## Zn diffusion along the (10-11)[1-210] symmetric tilt grain boundary in hcp Ru
r2SCAN results
remark: this method missed its lab check
energy of the segregated solute minus that at its most stable site in bulk Ru: -0.54 eV